* Nb substituting for one Ru atom in the first layer of the Ru(10-10) surface: rev-vdW-DF2 height of the niobium atom over the uppermost atoms of the pristine surface 0.14 Å, displacement Δr of Nb from its nominal lattice site 0.14 Å, nearest-neighbor Nb–Ru distance 2.65 Å, net Bader charge of Nb 1.01 e, maximum relaxation distance of any host atom 0.08 Å
* one Nb atom filling a monovacancy 4.6 Å beneath the W(100) surface: rev-vdW-DF2 height of the niobium atom over the uppermost atoms of the pristine surface -4.64 Å, displacement Δr of Nb from its nominal lattice site 0.01 Å, nearest-neighbor Nb–W distance 2.74 Å, net Bader charge of Nb 0.69 e, maximum relaxation distance of any host atom 0.02 Å
* one Nb atom filling a monovacancy 4.3 Å beneath the Rh(111) surface: rev-vdW-DF2 height of the niobium atom over the uppermost atoms of the pristine surface -4.32 Å, displacement Δr of Nb from its nominal lattice site 0.02 Å, nearest-neighbor Nb–Rh distance 2.67 Å, net Bader charge of Nb 1.40 e, maximum relaxation distance of any host atom 0.07 Å